According to rVV10, CBr2Se4 (Pna21) (at 0.5 GPa) (remark: without LO-TO splitting) has a top zone-centre optical mode of 833 cm-1. According to HSE06+D3, MoH3F3 (R3m, #160) (at 12 GPa) has a theoretical direct gap Eg,dir of 4.817 eV and a directionally averaged hole effective mass (harmonic mean) of 1.505 m0.